DFT results

formula; space group; functional; density of states within about 0.2 eV of the Fermi energy [states/eV per atom]
orthorhombic ZrPbPBr; Pmn21; PBE+D3(BJ); 0.425